Calculated properties

## non-crystalline HfO$_{2}$ with 6.7 surface OH groups per square nanometer, inhibitor layer of imidazole (bound by imidazole + OH* → C3H3N2* + H2O), slab cell with a surface area of 1.19 nm²
r²SCAN+rVV10 results
remark: this method missed its lab check on layers' densities and losses; one patch of a glass that a learned potential made; the full layer is unfavourable at 200 °C and 100 Pa
saturation coverage, until sites run out or further molecules gain over 0.5 eV less than the first: 3.3 molecules per nm²

## bare Ru(0001) surface, inhibitor layer of pinacolborane (bound by HBpin → BC6H12O2* + ½ H2), slab cell with a surface area of 1.57 nm²
r²SCAN+rVV10 results
remark: this method missed its lab check on layers' densities and losses
saturation coverage, until sites run out or further molecules gain over 1.6 eV less than the first: 2.5 molecules per nm²

## model SiOCH: methylated a-SiO$_{2}$, 2.8 Si-CH$_{3}$ nm⁻², 1.4 OH nm⁻², inhibitor layer of phenol (bound by phenol → C6H5O* + H*, opening a bond of the surface), slab cell with a surface area of 1.45 nm²
optB88-vdW//r²SCAN+rVV10 results
remark: r2SCAN+rVV10 missed its lab check on layers' densities and losses; one patch of a glass that a learned potential made; the slab may have a lower form; this layer may not form
saturation coverage, until sites run out or further molecules gain over 0.5 eV less than the first: 3.4 molecules per nm²

## amorphous Al2O3 with 7.2 OH per nm², inhibitor layer of benzoic acid (bound by PhCOOH + OH* → C7H5O2* + H2O), 1.11 nm² cell
ωB97M-V//r²SCAN+rVV10 results
remark: r2SCAN+rVV10 missed its lab check on layers' densities and losses; one patch of a glass that a learned potential made; the slab has a lower form
saturation coverage, until sites run out or further molecules gain over 1.0 eV less than the first: 4.5 molecules per nm²

## bare Cu(111) surface, inhibitor layer of 1,3-dimethylimidazol-2-ylidene (bound by IMe → C5H7N2* + ½ H2), slab cell with a surface area of 1.48 nm²
r²SCAN+rVV10 results
remark: this method missed its lab check on layers' densities and losses
saturation coverage, until sites run out or further molecules gain over 0.8 eV less than the first: 3.4 molecules per nm²

## clean (100)-oriented TiN surface, inhibitor layer of aniline (bound by aniline → C6H6N* + ½ H2), slab cell with a surface area of 1.78 nm²
optB88-vdW//r²SCAN+rVV10 results
remark: r2SCAN+rVV10 missed its lab check on layers' densities and losses; its electronic state is in doubt
saturation coverage, until sites run out or further molecules gain over 0.7 eV less than the first: 4.5 molecules per nm²

## bare W(110), inhibitor layer of p-toluidine (bound by toluidine → C7H8N* + ½ H2), 1.48 nm² cell
r²SCAN+rVV10 results
remark: this method missed its lab check on layers' densities and losses
saturation coverage, until sites run out or further molecules gain over 2.0 eV less than the first: 2.0 molecules per nm²

## amorphous TiO2 with 4.1 OH per nm², inhibitor layer of acetylacetone (enol) (bound by Hacac + OH* → C5H7O2* + H2O), 1.46 nm² cell
ωB97M-V//r²SCAN+rVV10 results
remark: r2SCAN+rVV10 missed its lab check on layers' densities and losses; one patch of a glass that a learned potential made; sensitive to the site
saturation coverage, until sites run out or further molecules gain over 1.0 eV less than the first: 2.0 molecules per nm²

## bare Mo(110) surface, inhibitor layer of benzotriazole (bound by benzotriazole → C6H5N3*), slab cell with a surface area of 1.54 nm²
r²SCAN+rVV10 results
remark: this method missed its lab check on layers' densities and losses; sensitive to the site
saturation coverage, until sites run out or further molecules gain over 2.2 eV less than the first: 2.0 molecules per nm²

## amorphous MoO$_{3}$ with an OH density of 4.1 nm⁻², as a model of native Mo oxide, inhibitor layer of trimethoxy(propyl)silane (bound by Si(nPr)(OMe)3 → SiC5H13O2* + CH3O*), slab cell with a surface area of 1.46 nm²
r²SCAN+rVV10 results
remark: this method missed its lab check on layers' densities and losses; not fully relaxed; one patch of a glass that a learned potential made; the reference surface relaxed to a lower form
saturation coverage, until sites run out or further molecules gain over 0.5 eV less than the first: 1.4 molecules per nm²

## Si(100)-(2×1), with one OH and one H on each dimer, and every OH on the same side of the row, inhibitor layer of butanethiol (bound by BuSH + OH* → C4H9S* + H2O), 1.18 nm² cell
optB88-vdW//r²SCAN+rVV10 results
remark: r2SCAN+rVV10 missed its lab check on layers' densities and losses; this layer may not form
saturation coverage, until sites run out or further molecules gain over 0.5 eV less than the first: 3.4 molecules per nm²

## OH-terminated a-WO$_{3}$ (4.1 OH/nm²) as a model for tungsten native oxide, inhibitor layer of ethanol (bound by EtOH + OH* → C2H5O* + H2O), slab cell with a surface area of 1.46 nm²
ωB97M-V//r²SCAN+rVV10 results
remark: r2SCAN+rVV10 missed its lab check on layers' densities and losses; another form might fill its gaps; one patch of a glass that a learned potential made; this layer may not form
saturation coverage, until sites run out or further molecules gain over 0.5 eV less than the first: 3.4 molecules per nm²

## amorphous Si$_{3}$N$_{4}$ surface with 4.3 NH$_{2}$ nm⁻² and 4.3 NH nm⁻², inhibitor layer of trimethoxy(phenyl)silane (bound by SiPh(OMe)3 + H* → SiC8H11O2* + CH4O), slab cell with a surface area of 1.16 nm²
ωB97M-V//r²SCAN+rVV10 results
remark: r2SCAN+rVV10 missed its lab check on layers' densities and losses; one patch of a glass that a learned potential made; the slab has a lower form; this layer may not form
saturation coverage, until sites run out or further molecules gain over 0.5 eV less than the first: 1.7 molecules per nm²

## H-terminated Si$_{0.5}$Ge$_{0.5}$(100)-(2×1) (one H per dimer atom), inhibitor layer of (dimethylamino)trimethylsilane (bound by SiMe3(NMe2) + H* → SiC3H9* + C2H7N), slab cell with a surface area of 1.22 nm²
ωB97M-V//r²SCAN+rVV10 results
remark: r2SCAN+rVV10 missed its lab check on layers' densities and losses; this layer may not form
saturation coverage, until sites run out or further molecules gain over 0.5 eV less than the first: 3.3 molecules per nm²

## hydroxylated rutile SnO2(110), with 4.7 terminal OH and 4.7 bridging OH per nm², inhibitor layer of butanethiol (bound by BuSH + OH* → C4H9S* + H2O), slab cell with a surface area of 1.29 nm²
HSE06-D3(BJ)//r²SCAN+rVV10 results
remark: r2SCAN+rVV10 missed its lab check on layers' densities and losses; this layer may not form
saturation coverage, until sites run out or further molecules gain over 0.5 eV less than the first: 3.1 molecules per nm²

## wurtzite-type CoO(0001) surface with a bridging OH coverage of 5.7 nm⁻² (model of the native oxide of Co), inhibitor layer of aniline (bound by aniline + OH* → C6H6N* + H2O), slab cell with a surface area of 1.40 nm²
optB88-vdW//r²SCAN+rVV10 results
remark: r2SCAN+rVV10 missed its lab check on layers' densities and losses; this method nearly closes the oxide's gap
saturation coverage, until sites run out or further molecules gain over 0.5 eV less than the first: 4.3 molecules per nm²

## wurtzite-phase ZnO(0001) hydroxylated to a coverage of 5.6 bridge-bonded OH per nm², inhibitor layer of aniline (bound by aniline + OH* → C6H6N* + H2O), slab cell with a surface area of 1.44 nm²
HSE06-D3(BJ)//r²SCAN+rVV10 results
remark: r2SCAN+rVV10 missed its lab check on layers' densities and losses; the full layer is unfavourable at 200 °C and 100 Pa
saturation coverage, until sites run out or further molecules gain over 0.8 eV less than the first: 4.9 molecules per nm²

## monoclinic ZrO$_{2}$($\bar{1}$11), hydroxylated (4.5 bridging OH per nm²), inhibitor layer of 3-hexyne (bound by hexyne + H* → C6H11*), slab cell with a surface area of 1.33 nm²
optB88-vdW//r²SCAN+rVV10 results
remark: r2SCAN+rVV10 missed its lab check on layers' densities and losses; sensitive to the site; this layer may not form
saturation coverage, until sites run out or further molecules gain over 0.5 eV less than the first: 3.0 molecules per nm²

## amorphous Si2N2O with 1.7 NH2, 3.4 OH and 3.4 NH per nm², inhibitor layer of (dimethylamino)trimethylsilane (bound by SiMe3(NMe2) + H* → SiC3H9* + C2H7N), 1.18 nm² cell
r²SCAN+rVV10 results
remark: this method missed its lab check on layers' densities and losses; one patch of a glass that a learned potential made; the slab has a lower form
saturation coverage, until sites run out or further molecules gain over 0.6 eV less than the first: 2.5 molecules per nm²

## Cu2O(100) with 5.6 bridging OH per nm² (a model of copper's native oxide), inhibitor layer of acetic acid (bound by AcOH + OH* → C2H3O2* + H2O), 1.43 nm² cell
HSE06-D3(BJ)//r²SCAN+rVV10 results
remark: r2SCAN+rVV10 missed its lab check on layers' densities and losses
saturation coverage, until sites run out or further molecules gain over 0.7 eV less than the first: 5.6 molecules per nm²